Computed values

FePtNi4 (C2/m, #12) | PBEsol+DMFT | largest long-lived d-shell local moment in the paramagnetic state 2.589 Bohr magnetons | maximum equal-time d-shell moment 2.803 Bohr magnetons
V4Co (Fmmm), at 12 GPa | DFT-r2SCAN | D(E) averaged from about 0.2 eV below to about 0.2 eV above EF 1.398 states/eV per atom | GH 40.01 GPa | E_VRH 114.0 GPa | νH 0.425 | polycrystalline longitudinal sound velocity 6.465 km s⁻¹ | transverse wave speed cT in a polycrystalline solid 2.336 km s⁻¹